Computed values

Formula; System; Method; Remark; d(H–Mo), shortest bond of the H atom [Å]; net Bader charge of the H atom [e]
interstitial H in an amorphous SiO₂ stack with Mo(110) electrodes on both sides and 1.8 extra O per nm²; 3.8 Å inside the electrode from interface 1, 8.9×10¹³ per cm²; r²SCAN; one site in one model; 1.83; -0.56